At the r²SCAN level, the (101) MgVO3 surface (space group Cmcm) shows a γ_surf of 0.9 J/m².